- SrAl3 (P63/mmc, no. 194), N at an interstitial site (N_i): r²SCAN volume that one added N atom takes up 1.7 Å³, change of the cell's net moment with one N atom added 0.00 μB